Q: What does rev-vdW-DF2 give for the band of the umbrella of SiH3 bonded to Ge (one mode per cell) at the reacting site after the step SiH3CH3(g) → SiH3* + CH3* (at neighbouring atoms of two dimers in one row (bare Ge and bare Ge)) on otherwise H-covered Si(001)-2×1 (2.4 nm² cell) (remark: not checked against measurements; the product may have lower forms)?
A: The infrared intensity (per cell, field normal to the surface) is 120 km/mol.

Task: estimate the GGA-PBEsol result for the band of the bend of CH bonded to two C and Ru (mixed with the C-C stretch of CH bonded to two C and Ru; the highest in wavenumber of 5 such; 2 modes per cell) at the reacting site after the step O-H* + RuCp2 → O-Ru(C5H5)* + CpH on hydroxylated α-cristobalite SiO₂(101) (single silanols, 4.9 OH/nm²) (cell area 1.6 nm²) (remark: not checked against measurements; the product may have lower forms).
Answer: infrared intensity (per cell, field normal to the surface) 0.7 km/mol

Task: estimate the rev-vdW-DF2 result for the band of the rock of CH3 bonded to O (mixed with the bend of NH bonded to two Si; 7 modes per cell) at the reacting site after the step N-H* + Hf(OMe)4 → N-Hf(OMe)3* + MeOH on β-Si₃N₄(0001) with NH₂ and NH coverages of 6.0 and 6.0 nm⁻² (cell area 1.5 nm²) (remark: not checked against measurements; the product may have lower forms).
Answer: infrared intensity (per cell, field normal to the surface) 59 km/mol